{"formula": "KLuS₂", "sg": "R3̄m, #166", "xc": "r2SCAN+rVV10", "ρ_calc [g/cc]": 4.76, "energy above the convex hull of competing phases [meV/atom]": -195, "atomisation energy per atom [eV atom⁻¹]": 5.07}
{"formula": "TlIrS₂", "sg": "R3̄m, #166", "xc": "r2SCAN+rVV10", "ρ_calc [g/cc]": 9.49, "energy above the convex hull of competing phases [meV/atom]": 38, "atomisation energy per atom [eV atom⁻¹]": 4.47}